With harmonic transition-state theory on r²SCAN+rVV10//rev-vdW-DF2, we obtain for the formation of CHCHCHC* and adsorbed atomic carbon from CCHCHCHC* on Al-terminated gamma-TiAl(110) (remark: the same calculation in rev-vdW-DF2 missed its lab check on barriers; the slab's lower magnetic state isn't used) a log₁₀ of the forward rate constant k<sub>f</sub> (s⁻¹) at 200 °C of -5.5, a log₁₀ of the forward rate constant k<sub>f</sub> (s⁻¹) at 300 °C of -2.4, a log₁₀ of the forward rate constant k<sub>f</sub> (s⁻¹) at 400 °C of -0.2 and a log10 of the reverse rate constant in s⁻¹ at 300 °C, per site at unit coverages of -1.5.